Relaxed structures from a DFT study of Ti on In's site at the In core of the 90° Shockley partial in InP (F-43m)

They can include metastable forms and reference structures, such as a clean host or a free molecule. Learned potentials proposed many of the starting structures, and made any amorphous part.

The defect in the dipole's cell (In287P288Ti, charge +2, net moment 1 μB), relaxed in r2SCAN:
576
Lattice="20.4103 -20.5032 0.021 22.9027 20.5032 -0.0398 0 0 16.707" pbc="T T T"
P 11.417 -10.673 0.019
In 21.089 -9.821 0.004
P 21.135 -7.26 0.005
P 28.302 -7.265 0.005
In 8.946 -6.385 0.012
In 23.546 -6.399 0.003
In 30.703 -6.432 0.025
P 30.78 -3.867 0.011
P 37.693 -3.927 -0.001
P 8.849 -3.825 0.005
P 23.689 -3.838 0
In 26.098 -2.962 -0.007
P 3.551 -0.443 0.038
In 8.204 0.415 -0.004
P 36.881 2.936 -0.008
P 22.06 2.989 -0.009
In 17.393 3.915 0.003
In 24.484 3.864 -0.012
P 24.595 6.418 -0.006
P 31.883 6.356 0.038
P 17.447 6.451 0.008
In 34.307 7.244 -0.009
In 19.84 7.29 -0.002
In 27.018 7.261 -0.001
P 12.655 9.785 -0.018
P 19.843 9.838 0.004
P 27.051 9.822 -0.007
In 15.045 10.633 0.033
In 22.239 10.696 -0.01
In 29.47 10.674 0.006
P 29.437 13.239 -0.019
P 22.183 13.253 -0.017
In 17.393 14.029 -0.004
In 24.586 14.103 -0.024
In 19.639 17.495 -0.033
In 31.867 3.776 0.112
P 15.006 13.179 0.089
In 14.548 0.603 0.201
In 33.184 -3.087 0.289
P 33.932 -0.615 0.901
In 12.031 0.625 1.421
P 36.005 -0.628 1.741
P 12.737 -3.713 1.941
In 12.664 -6.303 2.036
P 30.042 -0.501 2.008
In 25.37 0.445 1.989
In 40.858 0.451 2.035
P 11.44 3.059 1.994
In 6.767 3.89 2.017
In 13.801 3.963 2.04
In 9.071 7.286 2.028
In 23.227 17.513 2.045
P 22.859 20.061 2.039
P 17.631 -17.504 2.086
In 20.04 -16.643 2.091
P 19.914 -14.089 2.093
P 27.094 -14.07 2.072
In 15.03 -13.266 2.096
In 22.319 -13.236 2.089
P 15.035 -10.684 2.092
P 22.285 -10.68 2.09
P 29.453 -10.681 2.079
In 31.864 -9.902 2.086
In 10.213 -9.778 2.112
In 17.459 -9.814 2.091
In 24.685 -9.821 2.09
P 31.847 -7.366 2.093
P 24.718 -7.266 2.09
P 10.229 -7.188 2.096
P 17.507 -7.241 2.092
In 19.938 -6.399 2.091
In 27.119 -6.422 2.088
P 27.222 -3.865 2.08
P 5.217 -3.826 2.098
P 20.082 -3.836 2.092
In 36.513 -3.141 2.102
In 7.639 -2.952 2.128
In 22.513 -2.968 2.08
In 29.619 -3.043 2.096
In 15.264 -2.939 2.064
P 15.856 -0.443 2.142
P 22.919 -0.425 2.053
In 4.773 0.433 2.107
In 18.243 0.435 2.124
P 4.406 2.978 2.068
P 18.502 2.985 2.091
P 25.702 2.99 2.062
In 35.545 3.717 2.079
In 28.16 3.82 2.072
In 20.901 3.859 2.088
P 35.509 6.315 2.067
P 21.004 6.413 2.088
P 28.241 6.387 2.081
P 13.85 6.486 2.08
In 30.675 7.231 2.13
In 16.256 7.278 2.096
In 23.407 7.281 2.085
P 16.249 9.818 2.117
P 23.435 9.839 2.082
P 30.704 9.814 2.094
In 18.641 10.67 2.094
In 25.846 10.693 2.08
P 18.588 13.22 2.094
P 25.808 13.255 2.068
In 20.973 14.09 2.075
In 28.223 14.113 2.071
P 20.841 16.646 2.056
In 34.225 -6.537 2.223
P 7.245 -0.402 2.202
P 33.033 2.881 2.25
P 34.164 -4 2.411
In 32.347 0.413 2.65
P 12.178 -0.398 3.855
In 28.816 0.424 4.039
In 37.088 0.428 3.989
In 11.599 -2.906 4.093
P 26.425 -0.439 4.131
P 39.573 -0.434 4.052
In 1.148 0.438 4.147
P 14.913 2.984 4.123
P 36.855 2.972 4.147
P 7.922 3.121 4.146
In 39.293 3.842 4.128
In 10.312 3.96 4.094
P 10.268 6.489 4.123
P 24.441 16.649 4.138
In 19.64 17.529 4.131
P 21.239 -17.516 4.177
In 23.633 -16.651 4.176
P 16.278 -14.1 4.178
P 23.511 -14.102 4.177
In 18.695 -13.236 4.177
In 25.903 -13.247 4.171
P 11.419 -10.686 4.192
P 18.671 -10.673 4.178
P 25.858 -10.699 4.175
In 28.254 -9.871 4.171
In 13.83 -9.774 4.171
In 21.087 -9.824 4.177
P 21.131 -7.264 4.177
P 28.249 -7.332 4.177
P 13.857 -7.185 4.151
In 30.663 -6.598 4.188
In 16.307 -6.368 4.185
In 23.54 -6.402 4.174
In 9.022 -6.277 4.188
P 30.639 -4.074 4.167
P 37.705 -3.9 4.203
P 16.422 -3.801 4.193
P 23.674 -3.844 4.169
P 9.05 -3.665 4.186
In 3.94 -2.999 4.178
In 18.893 -2.968 4.182
In 26.083 -2.986 4.164
P 3.564 -0.451 4.165
P 19.345 -0.435 4.235
In 14.633 0.429 4.202
In 21.781 0.44 4.178
P 29.351 2.942 4.184
P 22.084 2.988 4.168
In 17.314 3.842 4.167
In 24.505 3.857 4.156
P 31.878 6.346 4.242
P 17.408 6.396 4.183
P 24.614 6.418 4.165
In 34.308 7.228 4.162
In 12.665 7.299 4.169
In 19.807 7.256 4.175
In 27.035 7.275 4.166
P 12.647 9.832 4.177
P 19.829 9.81 4.178
P 27.076 9.845 4.163
In 15.055 10.624 4.212
In 22.225 10.68 4.17
In 29.498 10.718 4.173
P 22.175 13.237 4.162
P 29.501 13.302 4.155
In 17.396 14.049 4.188
In 24.577 14.092 4.155
In 8.263 0.614 4.318
In 31.847 3.767 4.332
P 15.028 13.16 4.266
In 32.923 -3.124 4.49
P 32.245 -0.636 5.129
In 10.97 0.625 5.823
P 30.165 -0.636 5.948
P 36.123 -0.501 6.133
In 40.825 0.437 6.143
In 29.58 -3.131 6.24
P 4.402 2.988 6.247
P 11.434 3.085 6.198
In 20.894 3.848 6.25
In 13.85 3.879 6.236
In 28.126 3.85 6.245
P 13.84 6.424 6.247
In 9.074 7.284 6.226
P 25.804 13.243 6.241
In 20.974 14.097 6.247
In 28.217 14.096 6.238
P 20.837 16.656 6.223
In 23.224 17.523 6.223
P 22.862 20.074 6.186
P 17.609 -17.514 6.258
In 20.025 -16.655 6.262
P 19.904 -14.098 6.266
P 27.093 -14.063 6.272
In 15.072 -13.221 6.267
In 22.311 -13.246 6.266
P 15.051 -10.652 6.257
P 22.277 -10.688 6.266
P 29.455 -10.678 6.263
In 31.859 -9.877 6.293
In 10.215 -9.784 6.28
In 17.475 -9.804 6.268
In 24.676 -9.83 6.261
P 24.705 -7.277 6.264
P 31.847 -7.339 6.302
P 10.228 -7.193 6.276
P 17.519 -7.238 6.267
In 27.107 -6.451 6.266
In 19.949 -6.399 6.267
In 12.664 -6.314 6.26
P 27.185 -3.898 6.262
P 5.206 -3.847 6.259
P 20.09 -3.84 6.265
P 12.731 -3.719 6.261
In 7.625 -2.972 6.254
In 22.52 -2.975 6.263
In 36.506 -3.048 6.275
In 15.237 -2.919 6.301
P 7.078 -0.449 6.309
P 22.923 -0.434 6.274
In 4.67 0.439 6.265
In 18.107 0.444 6.298
In 25.34 0.459 6.252
P 18.483 2.984 6.256
P 25.683 3.001 6.256
In 35.64 3.842 6.277
In 6.767 3.899 6.269
P 21.001 6.405 6.259
P 28.23 6.41 6.262
P 35.558 6.403 6.252
In 16.238 7.261 6.271
In 23.407 7.27 6.252
In 30.662 7.257 6.306
P 16.244 9.804 6.299
P 23.434 9.83 6.256
P 30.699 9.832 6.269
In 18.639 10.655 6.266
In 25.846 10.681 6.251
P 18.595 13.205 6.266
In 34.237 -6.526 6.369
P 15.636 -0.376 6.405
P 33.219 2.939 6.43
P 34.19 -3.984 6.486
In 33.842 0.462 6.82
P 10.563 -0.462 8.113
In 29.123 0.433 8.191
In 37.362 0.404 8.166
P 21.231 -17.519 8.35
In 25.897 -13.202 8.349
In 28.278 -9.817 8.348
P 13.889 -7.224 8.329
In 11.271 -2.95 8.259
In 26.098 -2.962 8.344
P 39.751 -0.452 8.274
P 26.632 -0.434 8.261
In 1.134 0.432 8.336
In 21.733 0.445 8.343
P 36.882 2.936 8.344
P 7.941 2.996 8.336
P 22.062 2.99 8.347
P 29.389 2.973 8.311
P 15.022 3.113 8.348
In 10.291 3.923 8.311
In 17.397 3.924 8.347
In 24.485 3.865 8.343
In 39.295 3.854 8.321
P 24.596 6.419 8.348
P 10.26 6.457 8.314
In 34.308 7.245 8.345
In 12.666 7.254 8.34
In 19.842 7.294 8.349
P 12.654 9.79 8.347
P 27.051 9.823 8.347
In 22.241 10.699 8.344
P 29.438 13.24 8.337
P 22.185 13.256 8.337
In 17.393 14.03 8.349
In 24.589 14.106 8.33
P 24.459 16.664 8.311
In 19.64 17.495 8.319
In 23.624 -16.653 8.358
P 16.281 -14.09 8.359
P 23.516 -14.097 8.353
In 18.7 -13.235 8.358
P 11.418 -10.673 8.375
P 18.674 -10.672 8.356
P 25.876 -10.655 8.35
In 13.841 -9.802 8.353
In 21.089 -9.821 8.355
P 21.135 -7.26 8.356
P 28.302 -7.265 8.356
In 8.948 -6.392 8.367
In 16.324 -6.378 8.363
In 23.546 -6.4 8.355
In 30.703 -6.432 8.378
P 30.78 -3.867 8.364
P 37.694 -3.927 8.352
P 8.853 -3.83 8.366
P 16.458 -3.807 8.371
P 23.69 -3.839 8.351
In 3.966 -2.984 8.356
In 18.917 -2.979 8.361
P 3.58 -0.436 8.387
P 19.305 -0.438 8.366
In 8.184 0.44 8.419
P 31.884 6.356 8.391
P 17.447 6.458 8.359
In 27.019 7.261 8.353
P 19.844 9.841 8.357
In 15.046 10.635 8.387
In 29.47 10.674 8.359
P 15.007 13.18 8.443
In 14.574 0.606 8.544
In 31.867 3.776 8.465
In 33.184 -3.087 8.642
P 33.933 -0.615 9.254
In 12.107 0.619 9.832
P 36.007 -0.628 10.093
P 12.734 -3.724 10.294
In 25.38 0.445 10.344
P 17.631 -17.505 10.437
In 20.04 -16.645 10.441
P 19.915 -14.091 10.442
P 27.086 -14.06 10.426
In 15.031 -13.269 10.449
In 22.32 -13.238 10.441
P 15.036 -10.686 10.445
P 22.286 -10.682 10.441
P 29.449 -10.672 10.435
In 31.861 -9.896 10.446
In 17.462 -9.824 10.446
In 24.685 -9.821 10.442
P 31.846 -7.361 10.449
P 24.72 -7.267 10.441
In 19.944 -6.406 10.447
In 27.119 -6.421 10.44
In 12.667 -6.319 10.391
P 27.223 -3.864 10.431
In 22.523 -2.97 10.436
In 29.621 -3.041 10.448
P 30.044 -0.5 10.36
P 22.932 -0.428 10.411
In 40.86 0.45 10.382
P 4.397 2.979 10.424
P 11.432 3.035 10.384
P 18.503 3.003 10.442
P 25.705 2.991 10.416
In 35.546 3.717 10.431
In 28.163 3.821 10.426
In 6.754 3.901 10.403
In 13.792 3.942 10.405
In 20.909 3.865 10.443
P 35.509 6.315 10.421
P 21.005 6.417 10.441
P 28.242 6.389 10.434
P 13.852 6.467 10.449
In 9.062 7.295 10.393
In 16.253 7.275 10.447
In 23.409 7.283 10.439
P 23.436 9.841 10.436
P 30.704 9.815 10.448
In 18.639 10.668 10.447
In 25.847 10.695 10.434
P 18.587 13.218 10.448
P 25.81 13.257 10.423
In 20.973 14.089 10.428
In 28.224 14.116 10.427
P 20.84 16.645 10.408
In 23.227 17.513 10.398
P 22.863 20.062 10.381
In 10.213 -9.779 10.468
P 17.515 -7.253 10.452
P 10.228 -7.187 10.455
P 5.219 -3.824 10.456
P 20.094 -3.843 10.451
In 36.514 -3.14 10.455
In 7.635 -2.932 10.482
In 15.245 -2.926 10.451
In 4.777 0.436 10.482
In 18.258 0.46 10.495
In 30.676 7.232 10.484
P 16.247 9.815 10.471
In 34.225 -6.536 10.578
P 7.234 -0.391 10.601
P 15.831 -0.387 10.635
P 33.034 2.881 10.603
P 34.165 -3.999 10.764
In 32.349 0.414 11.003
P 12.477 -0.474 12.224
In 37.09 0.427 12.341
P 39.575 -0.434 12.401
In 28.822 0.425 12.393
P 21.23 -17.517 12.531
In 23.624 -16.653 12.535
P 16.279 -14.103 12.531
P 23.507 -14.102 12.532
In 18.698 -13.244 12.53
In 25.898 -13.244 12.529
P 11.42 -10.687 12.547
P 18.676 -10.682 12.531
P 25.854 -10.696 12.53
In 28.248 -9.864 12.526
In 13.833 -9.779 12.526
In 21.091 -9.831 12.53
P 21.138 -7.271 12.53
P 28.247 -7.326 12.531
P 13.86 -7.19 12.507
In 30.661 -6.592 12.543
In 16.311 -6.377 12.538
In 23.545 -6.405 12.528
In 9.023 -6.262 12.545
P 30.639 -4.07 12.521
P 16.43 -3.808 12.547
P 23.682 -3.848 12.524
P 9.044 -3.644 12.546
In 3.934 -2.996 12.534
In 18.903 -2.972 12.535
In 26.089 -2.987 12.518
In 11.599 -2.941 12.453
P 3.54 -0.452 12.519
P 26.433 -0.439 12.486
In 1.134 0.437 12.499
In 21.794 0.441 12.532
P 14.928 2.859 12.466
P 29.354 2.944 12.537
P 22.087 2.989 12.522
P 36.855 2.97 12.5
P 7.899 3.094 12.501
In 17.314 3.843 12.52
In 39.294 3.84 12.48
In 24.509 3.859 12.509
In 10.274 3.958 12.48
P 17.401 6.392 12.536
P 24.616 6.42 12.519
P 10.263 6.489 12.477
In 34.31 7.227 12.516
In 12.66 7.294 12.531
In 19.805 7.251 12.528
In 27.037 7.277 12.519
P 12.646 9.827 12.532
P 19.825 9.805 12.531
P 27.078 9.847 12.517
In 22.222 10.677 12.524
In 29.5 10.722 12.527
P 22.172 13.234 12.516
P 29.504 13.307 12.51
In 17.395 14.048 12.542
In 24.574 14.09 12.509
P 24.436 16.646 12.492
In 19.639 17.529 12.484
P 37.705 -3.9 12.556
P 19.357 -0.437 12.589
Ti 14.665 0.431 12.552
P 31.879 6.347 12.596
In 15.053 10.622 12.567
P 15.027 13.158 12.619
In 8.393 0.58 12.698
In 31.85 3.767 12.686
In 32.924 -3.124 12.844
P 32.247 -0.635 13.482
In 10.9 0.584 13.982
P 30.168 -0.634 14.304
P 36.126 -0.501 14.487
In 40.82 0.435 14.497
P 11.446 3.033 14.528
P 22.854 20.073 14.541
P 17.605 -17.515 14.613
In 20.021 -16.657 14.618
P 19.903 -14.1 14.623
P 27.087 -14.067 14.626
In 15.073 -13.224 14.621
In 22.311 -13.247 14.623
P 15.052 -10.655 14.611
P 22.277 -10.69 14.623
P 29.451 -10.674 14.615
In 31.856 -9.874 14.644
In 10.214 -9.782 14.633
In 17.478 -9.813 14.619
In 24.676 -9.831 14.618
P 24.706 -7.277 14.621
P 10.226 -7.191 14.629
P 17.527 -7.25 14.614
In 19.953 -6.405 14.618
In 27.107 -6.449 14.622
In 12.663 -6.321 14.616
P 27.187 -3.896 14.618
P 5.201 -3.85 14.611
P 20.099 -3.847 14.615
P 12.722 -3.727 14.625
In 29.581 -3.129 14.595
In 22.527 -2.978 14.615
In 36.507 -3.048 14.628
In 7.605 -2.93 14.618
In 15.212 -2.906 14.622
P 7.024 -0.431 14.631
P 22.933 -0.437 14.625
In 4.644 0.431 14.625
In 18.098 0.456 14.629
In 25.347 0.459 14.605
P 4.389 2.985 14.604
P 18.479 2.991 14.609
P 25.685 3.002 14.61
In 13.837 3.839 14.578
In 20.896 3.85 14.602
In 35.641 3.841 14.63
In 6.757 3.891 14.605
In 28.128 3.851 14.599
P 13.851 6.393 14.585
P 21 6.406 14.613
P 28.231 6.411 14.616
P 35.559 6.402 14.606
In 9.064 7.289 14.574
In 16.237 7.256 14.63
In 23.407 7.27 14.605
P 23.433 9.828 14.609
P 30.699 9.833 14.622
In 18.637 10.652 14.62
In 25.845 10.679 14.605
P 18.593 13.202 14.619
P 25.802 13.24 14.594
In 20.972 14.095 14.601
In 28.214 14.097 14.592
P 20.833 16.654 14.577
In 23.22 17.522 14.576
P 31.846 -7.337 14.655
In 34.236 -6.526 14.722
P 15.572 -0.319 14.662
In 30.663 7.258 14.66
P 16.243 9.799 14.652
P 34.19 -3.983 14.839
P 33.22 2.938 14.784
In 33.844 0.462 15.173
P 10.585 -0.449 16.35
In 29.122 0.433 16.547
In 37.362 0.403 16.522
In 11.261 -2.921 16.622
P 39.751 -0.452 16.632
P 26.631 -0.433 16.617
In 10.294 3.915 16.616
P 10.261 6.451 16.65
P 21.227 -17.518 16.708
In 23.621 -16.653 16.71
P 16.281 -14.09 16.714
P 23.515 -14.097 16.711
In 18.7 -13.234 16.714
In 25.898 -13.206 16.703
P 18.674 -10.672 16.713
P 25.876 -10.658 16.708
In 13.841 -9.802 16.706
In 28.277 -9.818 16.703
P 13.887 -7.224 16.685
In 16.323 -6.378 16.695
P 16.455 -3.809 16.68
In 3.96 -2.986 16.705
In 18.913 -2.978 16.699
P 19.299 -0.437 16.692
In 1.117 0.431 16.697
In 21.728 0.445 16.682
P 7.946 2.981 16.666
P 29.389 2.973 16.665
P 15.019 3.103 16.691
In 39.294 3.854 16.676
In 12.667 7.246 16.672
P 24.454 16.66 16.664
